DFT results

crystal	space group	case	method	result	lab value
Ag2Se2Te	Cmc21	-	r²SCAN+rVV10	bulk modulus 22 GPa	-
B2MgMnO5	P-1	-	r²SCAN+U	formation energy -2.68 eV per atom	-
Zn3Te2Se	Imm2	-	r²SCAN+rVV10	bulk modulus 57 GPa	-
MgTe3Zn2	Cmc21	temperature: 300	DFT (r2SCAN)	lattice thermal conductivity in its best direction at 300 K by the Boltzmann equation in r2SCAN 13.82 W/(m K); mean lattice thermal conductivity with one isotope of each element at 300 K by the Boltzmann equation in r2SCAN 12.66 W/(m K); share of the heat-carrying phonons' scattering that is by four-phonon collisions at 300 K by the Boltzmann equation in r2SCAN 21.0 %; free path beyond which half of the heat is carried at 300 K by the Boltzmann equation in r2SCAN 434.8 nm; lattice thermal conductivity along a at 300 K by the Boltzmann equation in r2SCAN 10.94 W/(m K); lattice thermal conductivity along b at 300 K by the Boltzmann equation in r2SCAN 12.15 W/(m K)	-
chalcopyrite CuGaSe2	I-42d	temperature: 300	Boltzmann equation in r²SCAN	mean lattice thermal conductivity in r2SCAN at 300 K 8.3 W/(m K); lattice thermal conductivity in its worst direction at 300 K by the Boltzmann equation in r2SCAN 8.09 W/(m K); ratio of the best direction's lattice thermal conductivity to the worst's at 300 K by the Boltzmann equation in r2SCAN 1.08; mean width of the phonons, as a share of their frequency, at 300 K by the Boltzmann equation in r2SCAN 1.69 %; share of the lattice thermal conductivity that is tunnelling between modes at 300 K by the Boltzmann equation in r2SCAN 1.62 %	-
Zn4Se3S	R3m	-	Boltzmann equation in r²SCAN+rVV10	share of the lattice thermal conductivity that is tunnelling between modes at 300 K by the Boltzmann equation in r2SCAN 2.00 %; ratio of the best direction's lattice thermal conductivity to the worst's at 300 K by the Boltzmann equation in r2SCAN 1.12; lattice thermal conductivity in its worst direction at 300 K by the Boltzmann equation in r2SCAN 14.90 W/(m K); mean width of the phonons, as a share of their frequency, at 300 K by the Boltzmann equation in r2SCAN 1.40 %; mean lattice thermal conductivity at 300 K by the Boltzmann equation in r2SCAN 16.08 W/(m K)	-
F6MgOs	R-3	-	DFT (r2SCAN)	bulk modulus 28 GPa	-
Al4Ta2Y	I4/mmm	-	linear response in r²SCAN	electron-phonon coupling λ 0.28	-
L21 Cu2GaSc	-	-	DFT (r2SCAN)	phonon-limited resistivity at 300 K along the best direction in r2SCAN 17.49 μΩ cm; product of density and phonon-limited resistivity at 300 K 121.8 μΩ cm g/cm³	-
Ta3MnFe8	R3m	-	DFT (r2SCAN)	largest atomic moment 3.63 μB; magnetisation 1.45 T; size of the spin polarisation at Fermi level 12 %; lead of parallel spins over the best other order 32 meV per magnetic atom	-
hexagonal Li2O2	-	-	AMSET without the carriers' screening of phonons (r²SCAN's bands fitted to HSE06's, with spin-orbit coupling)	share of polar phonons in the pure crystal's scattering of holes at 600 K 97 %; ratio of the best axis's peak power factor with holes at 600 K by AMSET to the worst axis's at that doping 1.1; peak power factor with holes at 600 K by AMSET along the best axis 4.2 μW/(cm K²); conductivity with 10¹⁹ holes per cm³ at 600 K by AMSET 1 S/cm; mobility with 10¹⁹ holes per cm³ at 600 K by AMSET 1 cm²/(V s)	-
O8Sn3Ti	Immm	-	hybrid DFT (HSE06)	computed least direct gap 3.81 eV	-
Ba5Bi3O	Fmmm	-	hybrid DFT (HSE06)	computed least direct gap 0.69 eV; computed band gap with spin-orbit coupling 0.24 eV	-
AlMoSi	I4mm	-	G₀W₀@r²SCAN	lifetime of electrons at 2 eV by G0W0 11.6 fs; inelastic mean free path of electrons at 2 eV by G0W0 5.8 nm; inelastic mean free path of electrons at 5 eV by G0W0 1.4 nm; lifetime of holes at 2 eV by G0W0 2.9 fs; inelastic mean free path of holes at 2 eV by G0W0 1.2 nm	-
La2InO	Cmcm	-	r²SCAN, with independent particles	film's extinction coefficient k at 193 nm 1.63; film's refractive index n at 193 nm 1.23	-
Al5As3S3	Cm	-	hybrid DFT (HSE06)	computed least direct gap 2.54 eV	-
ordered HgSn0.5Si0.5P2	I-4	-	an optimally tuned hybrid (PBE-based, with a spin-orbit correction)	computed excess of the least direct gap over the band gap, by the optimally tuned hybrid 0.00 eV	-
monoclinic CaGa2O4	-	-	r²SCANh	static dielectric constant 10.3	CaGa2O4 (phase not stated): static permittivity 10.6 (ceramic, microwave frequency, sintered at 1275 C)
Ca2Ga2S4Se	P-3m1	-	HSE06+D3	magnetic moment 0.00 μB per atom	-
AlMnSn	P4/nmm	-	DFT (r2SCAN)	formation energy -0.09 eV per atom	-
BiINiO6	P-31c	-	DFT (r2SCAN)	volume 12.9 Å³ per atom	-
Li7Mg2	P-3m1	-	DFT (r2SCAN)	shear modulus 6 GPa; Young's modulus 16 GPa	-
AgCdInSe3	Cm	-	r²SCAN-L	mean shielding of ¹¹³Cd 3178 ppm; spread of ¹¹³Cd's shielding between its sites 0 ppm	-
Co4Mn3Si	I4/mmm	-	DFT (r2SCAN)	volume 11.2 Å³ per atom	-